Computed values

Within HSE06, a Mo dopant on an Al site (MoAl) in AlN (charge +1, spin 1, about C3v symmetry, nucleus: Al with 4 N at 1.87 to 1.91 Å, 3.18 Å from the atom with the most spin, mean of 6 alike) (remark: the isotropic part lacks core polarization) is found to have an isotropic ²⁷Al HFCC of 9.80 MHz and an axial part b of the aluminum-27 hyperfine interaction (A∥ = A_iso + 2b) of 1.02 MHz.